Crystal & Space group & Case & Functional & Result \\
\hline
rock-salt scandium nitride & Fm-3m & uniaxially strained by -1.2% along [110] & SCAN & E(ε) − E(0) 2.547 meV/atom; longitudinal stress in uniaxial tension (+) or compression (−) -5.658 GPa \\
Rb3TiF7 & P4/mbm & uniaxial [100] strain of -1.5%, laterally clamped & DFT (PBE) & E(ε) − E(0) 0.817 meV/atom; longitudinal stress in uniaxial tension (+) or compression (−) -0.458 GPa \\
HfZrRe2Si2 & Amm2 & -2.25% uniaxial strain along [100], other dimensions held & PET-OMAD-S (machine-learned potential) & E(ε) − E(0) 8.155 meV/atom; longitudinal stress in uniaxial tension (+) or compression (−) -7.608 GPa \\
SnSiO4 & Cmmm & (100) plane strained biaxially by +0.8% & DFT (PBE) & E(ε) − E(0) 1.874 meV/atom; ⟨σ∥⟩ (tension positive) 3.894 GPa \\
Cs4ZrSnI12 & R-3m & (11-20) in-plane biaxial strain of +2.25%, no out-of-plane cell relaxation & DFT (PBE) & E(ε) − E(0) 2.139 meV/atom; ⟨σ∥⟩ (tension positive) 0.305 GPa \\
PdNi2 & Immm & uniaxial [001] strain of +1.5%, laterally clamped & MEAM (force field) & E(ε) − E(0) 2.393 meV/atom; longitudinal stress in uniaxial tension (+) or compression (−) 4.002 GPa \\
titanium orthosilicate & Cmmm & uniaxially strained by -1% along [001] & DFT (PBEsol) & E(ε) − E(0) 1.359 meV/atom; longitudinal stress in uniaxial tension (+) or compression (−) -4.745 GPa \\
Cu6In3Al2GaO12 & P-31m & (0001) in-plane biaxial strain of +2%, no out-of-plane cell relaxation & PET-OMat-S (machine-learned potential) & E(ε) − E(0) 7.638 meV/atom; ⟨σ∥⟩ (tension positive) 4.727 GPa \\